antifluorite Li2Po / PET-MAD-S 1.6 (machine-learned potential) / average volume per atom 25.2 Å³/atom
PtCaSe6 in P-1, no. 2, on the lattice of BaPtSe6 / GGA-PBEsol (remark: doubtful) / ε∞ (isotropic average) 12.52 / static refractive index n(0) averaged over directions 3.538
ordered Hf0.5Ti1.5Ge in I4mm, no. 107 / vdW-DF3-opt2 / average volume per atom 16.7 Å³/atom
ordered MgS0.5Te0.5 in R3m, no. 160, +3% biaxial strain in the (0001) plane / LAK / average volume per atom 29.4 Å³/atom
Zn3CuTe4 in P-43m, no. 215, +1% biaxial strain in the (110) plane / r²SCAN+SOC / electronic DOS in a window of about ±0.2 eV centered on the Fermi energy 0.484 states/eV per atom
BiSb3S4Br4 in P1, no. 1 / PET-OMAD-S+D3(BJ) (machine-learned potential) / average volume per atom 24.4 Å³/atom
Sn2HfGeO8 in Cmm2, no. 35 / HSE06 / calculated Eg^dir 3.672 eV
InTlThF6 in P-6, no. 174, +3% biaxial strain in the (0001) plane / HSE06 / lowest zone-center optical phonon frequency (negative if imaginary) -34.35 cm-1
GaAgPdPt in P4mm, no. 99, on the lattice of PtPdAgAl / HSE06 / electronic DOS in a window of about ±0.2 eV centered on the Fermi energy 0.212 states/eV per atom / Fermi-surface average of vF 11.53 10⁵ m/s
Ga6PAs5 in P-4m2, no. 115, on the lattice of Al6PAs5 / HSE06 / calculated bandgap energy 1.53 eV
kotulskite (PdTe) in P63/mmc, +1.2% uniaxial strain along [1-100] / PET-OMat-S (machine-learned potential) (remark: without LO-TO splitting) / highest phonon wavenumber at q = 0 (without LO–TO splitting) 170 cm-1
Ni2AuAl in P4/mmm / LDA (remark: doubtful: the average over energy may be far from the value at the Fermi level itself, and can even change the other way) / electronic DOS in a window of about ±0.2 eV centered on the Fermi energy 0.355 states/eV per atom / Fermi-surface average of vF 2.695 10⁵ m/s